Calculated properties

Li$_6$MgSn$_2$ (Pnnm, No. 58) by r2SCAN meta-GGA → formation energy from the elements -0.37 eV per atom
SrHf$_3$N$_4$ (P6$_3$/mmc, No. 194) by GGA-PBEsol → crystallographic density D$_x$ 11.23 g/cm³, ΔE vs. competing phases 7 meV per atom, N(E$_F$) 0.20 per eV per atom